r²SCAN predicts that GaAlAs2 (P-4m2) with Cd on 12.5% of the Al sites (1.4×10²¹ cm⁻³) (ordered alloy, periodic array of neutral dopants, at the undoped r2SCAN lattice, no spin-orbit coupling) (remark: not checked against measurements) has a ΔE$_{VBM}$ (doped minus undoped, host cores aligned) of 0.193 eV, a band-unfolding weight of the VBM state of 87 %, a Cd share of the VB edge of 5.2 %, an energy shift of the bottom of the conduction band on doping, with the cores of the host atoms lined up of 0.072 eV, a band-unfolding weight of the CBM state of 97 % and a Cd character of the CBM of 0.5 %.
LAK on r2SCAN geometries gives the O atom (of those within 4 Å) whose 1s level changes most at an O vacancy (charge +2) in non-crystalline In-Zn oxide of metal composition In:Zn = 1:1 (remark: such values missed their lab check; a learned potential made the glass; some sites aren't minima in HSE06; some sites include a lasting rearrangement of the glass) a mean absolute nuclear quadrupole coupling constant C_Q of oxygen-17 across the 8 sites bonded to 3 indium and 1 zinc neighbours of 2.29 MHz and a mean absolute nuclear quadrupole coupling constant C_Q of oxygen-17 across the 6 sites bonded to 1 indium and 3 zinc neighbours of 2.64 MHz.
rev-vdW-DF2 gives WS$_2$ (6 layers, AbA CaC AbA CaC AbA BcB) (stacking order: bottom → top, anions: uppercase) (remark: not checked against measurements) a lattice constant (fixed at the monolayer value) of 3.170 angstrom, a potential step (top vacuum minus bottom vacuum) of -61.1 mV and a 2D polarization P$_z$ (+z upward, normal to the layers) of -0.541 pC/m.
r2SCAN with half a core hole gives an O atom (of a hydroxyl; neighbours Ga at 1.86 Å (which has 4 O), Zn at 2.02 Å (5 O); H at 0.969 Å; 0.97 Å from the defect) at interstitial H (charge +1; as a hydroxyl; nearest metals Ga at 2.3 Å, Zn at 2.5 Å, Ga at 2.5 Å, Ga at 2.5 Å and Zn at 2.8 Å) in amorphous In-Ga-Zn oxide (In:Ga:Zn = 1:4:1) (remark: such values missed their lab check; a learned potential made the glass) a ΔE$_{onset}$ (O K-edge XAS, relative to the same atom without the defect) of 1.88 eV and an O K-edge XANES centroid shift (same atom, with defect minus without) of 0.86 eV.
optB88-vdW//rev-vdW-DF2 predicts that the bond-breaking step CH$_3$CH$_2$I* → C$_2$H$_5$* + I* on oxygen-precovered molybdenum (110), 10.7 O nm⁻² (surface cell area 1.12 nm²) (remark: the same calculation in rev-vdW-DF2 missed its lab check on clean surfaces' barriers; the layer has a lower arrangement that the search missed; the barrier may be too high, as the path starts above the reactants' lowest state; the layer rearranges into a higher form than its reference, and a lower one may exist; any barrier to entering the layer is left out) has an E$_{TS}$ − E(gas-phase reactant) of -0.35 eV.
GGA-PBEsol predicts that yttrium replacing niobium at the pure screw (1/2)⟨111⟩ dislocation in Nb (Im$\bar{3}$m, cubic) (b = 1/2⟨111⟩, ξ ∥ ⟨111⟩, defect repeated periodically every 8.5 Å along the line) (remark: the same calculation in r2SCAN missed its lab check in other metals) has an E$_b$ to the dislocation, positive if attractive of 0.41 eV.
PBE0-D3(BJ) on r2SCAN+rVV10 geometries gives the reaction Al-O + HCl → Al-Cl + H-O of one molecule with one Al-O bond in vitreous Al$_2$SiO$_5$ (attack at Al 4-fold coordinated by O, leaving O 2-fold coordinated by Al with a 126° bond angle, one 1.7 Å bond chosen for low TS and product energies) (remark: a learned potential made the glass; the molecule falls apart with no barrier; the attacked bond doesn't fully break) a computed Γ–Γ gap of the periodic cell in the product configuration of 6.74 eV.
HSE predicts that oxygen vacancy near the SiO$_2$/Si(110) interface (a-SiO$_2$ side, 4.3 Å from interface 1, site with 2 Si nearest neighbors) (remark: one site in one model; one charge is only metastable; this method missed its lab check) has a total mass-weighted displacement, +2/+1 of 3.3 amu^½ Å.